Within GGA-PBE, palladium oxide (Fm-3m) (remark: doubtful: a missing or small moment may come from starting with too little spin, or none) is found to have a ΔE relative to P42/mmc of 465.4 meV/atom.